Simulation summary

substrate-free HfO2 film 6 cation layers thick, cut parallel to the (-111) plane of the monoclinic P21/c crystal, no surface passivation, Be incorporated on Hf sites of the second cation layer from the top, 1 per 44 Å² cell along with 1 oxygen vacancy by LDA on r2SCAN+rVV10 geometries (remark: the same calculation in r2SCAN+rVV10 missed its lab check; includes a move of the O vacancy to the surface) → Be segregation energy relative to the film center, negative when favorable -0.731 eV per Be
cubic IrAl (space group #221), silver diffusing by the vacancy mechanism, substituting for Al, as a complex with a vacant Al site by optB86b-vdW on r2SCAN geometries (remark: not checked against measurements; may not be converged with the cell's size) → solute–vacancy binding energy (positive = attractive) -0.23 eV
Co(0001) surface carrying 1.6 adsorbed chlorine atoms per nm², with no termination before adsorption, reaction HCl(g) → Cl(surface) + 1/2 H2(g), surface area of 0.63 nm² per cell by RPBE//r2SCAN+rVV10 (remark: r2SCAN+rVV10 missed its lab check) → mean reaction energy between zero coverage and this coverage -0.99 eV
AlAs (F-43m) with Si on 1.56% of the Al sites (3.4×10²⁰ cm⁻³), periodic array of neutral dopants, at the undoped r2SCAN lattice, site symmetry -43m by r2SCAN (remark: not checked against measurements) → mean NN distance dNN of Si 2.407 Å, off-site displacement of the silicon atom 0.00 Å, mean nearest-neighbour distance at the substitution site in the pristine host 2.459 Å
Si(100)(2×1) with 0.5 ML OH and 0.5 ML H paired on each dimer, with OH confined to one side of the row, Cl atom (in a molecule with no bond to the surface; bonded to 3 F) of intact adsorbed ClF3, surface concentration Γ = 0.85 nm⁻² by r2SCAN on r2SCAN+rVV10 geometries (remark: the surface is metastable, as it has a lower form; at best metastable, as a reacted form is lower) → Q_Bader of Cl (ground state) 1.23 e
hafnon (HfSiO4), silicon–hydrogen complex (Si(Hf)–H(i)), charge +2, spin 1/2, about C1 symmetry, nucleus: Si with 5 O at 1.68 to 1.92 Å and 1 Si at 2.51 Å, part of the defect, 3.18 Å from the atom with the most spin by DD-PBE0 on HSE06 geometries (remark: the isotropic part lacks core polarization) → Fermi-contact hyperfine coupling a for silicon-29 0.78 MHz, ²⁹Si dipolar hyperfine coupling T (A∥ = a_iso + 2T) -0.39 MHz
cubic Nb (space group #229), Rh on Nb's site at the 1/2⟨111⟩ screw dislocation, Burgers vector b = 1/2⟨111⟩, ξ = ⟨111⟩, linear defect density of 1 per 8.5 Å by PBEsol (remark: the same calculation in r2SCAN missed its lab check in other metals; only the best place tried, as it's hardly bound or is repelled) → defect–dislocation binding energy, positive for attraction -0.08 eV
non-crystalline TiSi2O6, one Cl2 molecule, at one cell's bottleneck, in a ring of 7 Si and 7 O atoms, centred 1.69 Å from the nearest atom of the undisturbed glass, closest contact Cl to O 2.75 Å, at the transition state by r2SCAN+rVV10 (remark: a learned potential made the glass; for the intact gas, which may also react with the glass) → highest harmonic eigenfrequency of the guest with the glass immobilised 520 cm-1, 2nd highest guest harmonic frequency in the frozen-host approximation 240 cm-1, ω_harm of the guest (3rd highest mode, fixed host) 210 cm-1, guest harm. vib. freq. (4th highest, glass fixed) 200 cm-1, guest harm. vib. freq. (5th highest, glass fixed) 180 cm-1
Zr_Hf at the (101) twin boundary in monoclinic HfO2, charge state 0, one solute atom per 0.82 nm² by PBEsol (remark: not checked against measurements) → E_seg,min (from a substitutional site in bulk HfO2, negative if bound) -0.04 eV
WCl4(OH) → WCl3(OH) + Cl (gas phase) by CCSD(T)//ωB97X-D3(BJ) (remark: not checked against measurements) → 0 K bond dissociation energy 3.16 eV
3C-SiC, substitutional scandium impurity at the silicon site (Sc(Si)), 3C, charge state 0, S = 1/2, approx. C_3v symmetry by HSE06 → total net spin on carbon atoms 0.86 electrons, total net spin on scandium atoms 0.11 electrons, total net spin on silicon atoms 0.03 electrons
dissociation of adsorbed Al(N(CH3)2)3Cl into adsorbed Al(N(CH3)2)3 and Cl on Al-terminated Ni2Al3(10-11) by optB88-vdW//rev-vdW-DF2 (remark: this method puts whole depositions too far uphill) → ΔE of reaction with adsorbates at infinite separation -0.38 eV
clean β-Si3N4(10-10) surface, Ga atom (in a molecule with no bond to the surface; bonded to 2 C) of intact adsorbed GaMe3, surface concentration Γ = 0.76 nm⁻² by r2SCAN+rVV10 (remark: partly dissociated, with a bond stretched by over 18%; at best metastable, as a reacted form is lower) → shortest Ga–C bond 1.88 Å, d_max(Ga–C) 1.92 Å, height above the topmost non-hydrogen atom of the adsorbate-free surface 3.8 Å
CrF3(01-12) at its fivefold site, reaction Cr(NMe2)2* + F* → Cr vacancy + CrF(NMe2)2(g) at a top Cr atom (originally bonded to 5 F), surface area of 1.27 nm² per cell by RPBE//r2SCAN+rVV10 (remark: not checked against measurements; a state may be metastable; another spin state is close in energy; includes a rearrangement of the surface) → E_des of the etch product 2.48 eV
SiH3Cl(ads) → SiH3(ads) + Cl(ads) on iPr-dad-precovered (0.6 nm⁻²) Ni/Si-terminated NiSi(111), 1.54 nm² cell, iPr-dad: 1,4-diisopropyl-1,4-diazabutadiene by rev-vdW-DF2 (remark: this method missed its lab check on clean surfaces' barriers; the clean surface was searched harder than the layer; the saddle is mainly another motion than the bond's breaking; the clean surface's cell may differ in width; further bonds break past the saddle) → ΔETS relative to the clean surface (gas-phase reference for both) -0.37 eV
gaseous RuOBr4, name: tetrabromooxoruthenium by G0W0@ωB97X-D3(BJ)//ωB97X-D3(BJ) (remark: not checked against measurements) → IE of occupied level 1, numbered from the top with degenerate levels merged 9.6 eV, IE of occupied level 2, numbered from the top with degenerate levels merged 10.4 eV, IE of occupied level 3, numbered from the top with degenerate levels merged 10.5 eV, IE of occupied level 4, numbered from the top with degenerate levels merged 10.6 eV, IE of occupied level 5, numbered from the top with degenerate levels merged 11.1 eV, IE of occupied level 6, numbered from the top with degenerate levels merged 12.1 eV
Hf diffusion along the fcc Cu Σ3[1-10](111) STGB by r2SCAN (remark: this method missed its lab check) → diffusion barrier of the Hf_CuV_Cu pair along [1-10] 0.69 eV, diffusion barrier of the Hf_CuV_Cu pair along [11-2] 0.69 eV
AlSb (F-43m) with C on 3.12% of the Al sites (5.4×10²⁰ cm⁻³), periodic array of neutral dopants, at the undoped r2SCAN+rVV10 lattice, no spin-orbit coupling by LAK on r2SCAN geometries (remark: not checked against measurements) → magnetic moment per impurity atom 0.87 μ_B, C local moment 0.09 μ_B, contribution of C's neighbours to the magnetic moment 0.30 μ_B
O_i point defect near the interface of a-La2O3 on a-SiO2, 4.8 Å into the amorphous SiO2 from interface 2, bonded to 1 O + 1 Si at charge 0, bonded to 2 Si at charge -2, Fermi level at the VBM of amorphous La2O3, against O2 molecules by r2SCAN (remark: one site in one model; includes a wider rearrangement of the stack; the defect moves or rebonds away from this site; not converged with the cell's size; its depth differs with its charge; not checked against measurements) → E_f (q = -2) 1.19 eV
cubic W (space group #223), dissolved Sn by r2SCAN (remark: this method missed its lab check on differences between solutes) → activation energy for vacancy-mediated diffusion at equilibrium, referenced to the most stable site 6.34 eV
polar orthorhombic ZrO2 (space group 29) with cation-site Lu at 6.25% and compensating O vacancies on 1.56% of the O sublattice, (111) layer under equibiaxial strain of +2%, one Zr30Lu2O63 special quasi-random cell, domain-wall-free polarization reversal through the tetragonal phase by LDA (remark: not checked against measurements; the tetragonal structure is distorted) → polarisation switching barrier 19.7 meV per formula unit, reaction energy of polarization switching, E_final − E_initial, without dopant rearrangement 7.2 meV per formula unit, spontaneous polarization Ps (half the switched charge along c) 45.9 μC/cm²
reaction Mo(CH2CHCH2)Cp(CO)2* + O* → MoCp(CO)2* + CH2CH(CH2)O* on Mo(110) precovered with 4.6 O per nm², in-plane cell area 1.75 nm² by rev-vdW-DF2 (remark: this method missed its lab check on clean surfaces' barriers; only an estimate, as no saddle converged; the clean surface's cell may differ in width; the clean surface's value is doubtful) → ΔETS relative to the clean surface (gas-phase reference for both) 1.05 eV
zinc blende ZnS doped with 33.3% Cd on the cation sites, stress-free, Zn32Cd16S48 SQS supercell, one configuration by HSE06 on r2SCAN+rVV10 geometries (remark: not checked against measurements) → energy relative to the wurtzite phase -2.7 meV per formula unit
one Ca atom on free-standing monolayer 1H-NbS2 with one S vacancy in the upper face, where it lands from above, in a periodic sheet of 47 atoms by rev-vdW-DF2 → work function on the side with the atom 4.68 eV